Simulation summary

Crystal & Case & Theory & Remark & Segregation energy from substitutional solution in bulk silver (negative when the solute is bound) [eV] \\
\hline
Ni at the Σ5 (210)[001] symmetric tilt grain boundary in fcc Ag & substituting for Ag 2.2 Å from the boundary plane, one solute atom per 0.75 nm² & r²SCAN & this method missed its lab check & -0.03 \\